Calculations on ZrTi6N7 (C2/m) (-1.5% biaxial strain in the (001) plane) with GFN1-xTB (tight binding) yield a volume of 9 Å³ per atom.
With PBE+D3(BJ), we obtain for Sb2Se2Te (R3m) (+3% biaxial strain in the (0001) plane, other dimensions held) a mean distance to the nearest neighbour of 2.946 Å, a shortest distance from Sb to its first shell of neighbours of 2.858 Å and a longest distance from Sb to its first shell of neighbours of 3.044 Å.
Calculations on WO3 (Pm-3m) with GGA-PBE yield a theoretical band gap of 0.6 eV. When WO3 (phase not stated) is measured, the band gap is 2.8 eV (orthorhombic).
Calculations on LiZnBiS4 (I-4) (at 0.5 GPa) with CHGNet 0.3.0 (machine-learned potential) yield a volume of 24 Å³ per atom.